Simulation summary

[MACE-MPA-0 (machine-learned potential)] monoclinic Au3Ag2Sn (C2/m, No. 12), (001) in-plane biaxial strain of +1.2%: strain-induced change in total energy = 2.008 meV/atom, mean in-plane normal stress in the tension-positive convention = 1.381 GPa
[GGA-PBEsol] defect chalcopyrite cadmium thioaluminate (I-4, No. 82), (110) in-plane biaxial strain of -1.2%: strain-induced change in total energy = 1.835 meV/atom, mean in-plane normal stress in the tension-positive convention = -1.010 GPa